Computed values

HSEsol+SOC run on Ag3InSr2 [Cm], at 3 gigapascals finished: volume = 24.5 A^3/atom
rVV10 run on CaGe2Zn2 [C2/m] (remark: doubtful: it includes the strain energy of another functional's geometry) finished: formation energy from the elements = -0.28 eV/atom
PBEsol run on BiMg2Na2Sb [P4mm] finished: formation energy from the elements = -0.46 eV/atom
TASK run on Al4BiPSb2 [R3m] finished: CBM effective mass = 0.20 m_0
TASK run on AgIn2PS2 [I-4m2] finished: CBM effective mass = 0.17 m_0
r2SCAN run on Sc2InGaN4 [C2/m] finished: average nearest-neighbor distance at the 6-coordinate Ga site = 2.202 Å
DD-r2SCANH run on irarsite (AsIrS) [P2_13] finished: calculated electronic band gap = 2.36 eV
PBE0 run on Au2F8LiNa [C2/m] (remark: without LO-TO splitting) finished: highest Γ-point phonon frequency = 619 cm^-1